Compound; Symmetry; Case; Method; WF [eV]
(10-11)-oriented Ni6Nb2Ta5 surface; R-3m, rhombohedral; t_film = 4.2 Å; r2SCAN meta-GGA; 4.30
(010)-oriented Pd4InSb3 surface; Imm2, orthorhombic; t_film = 16.8 Å; MS-B86bl; 4.70
(001)-oriented CuAgO2 surface; P21/c, monoclinic; t_film = 4.8 Å; PBEsol+D3; 5.89
(11-20)-oriented CuYSi surface; P63/mmc, hexagonal; t_film = 6.1 Å; DFT-LDA; 4.30
Y2Sc4Sn3O2; I4/mmm; (101) surface, 8.5 Å film; HISS; 2.91
(11-20)-oriented Zn4RhIrSi2 surface; P-6m2, hexagonal; t_film = 4.0 Å; DFT-LDA; 4.69
(110)-oriented AgKCsSb surface; Ama2, orthorhombic; t_film = 7.7 Å; DFT (PBEsol); 2.55
(010)-oriented RuTaTi4 surface; C2/m, monoclinic; t_film = 8.9 Å; r²SCAN+D3(BJ)+SOC; 4.47
(11-20)-oriented Cu2NiPd surface; R-3m, rhombohedral; t_film = 5.2 Å; v2-sregTM; 4.62
Sc6IrAs2; P-62m; (10-10) surface, 12.6 Å film; HSE06 hybrid DFT; 2.98
Y2IrSi2; C2/m; (010) surface, 8.3 Å film; DFT (PBEsol); 3.87
Rh8Cr; -; slab cut parallel to the (100) plane, around 8 Å thick, {110} surface in the parent cubic setting; r2SCAN meta-GGA; 4.37
(101)-oriented Ni4Rh surface; I4/mmm, tetragonal; t_film = 10.0 Å; r2SCAN meta-GGA; 4.44
Zn2Ni6Ge; -; slab cut parallel to the (10-10) plane, thickness ≈ 12 Å, indices referred to the ordered cell; HISS; 4.59
(11-20)-oriented ScO surface; R-3m, rhombohedral; t_film = 8.2 Å; r2SCAN meta-GGA; 2.71
CoAsS; Pmn21; (010) surface, 18.1 Å film; DFT (PBEsol); 4.63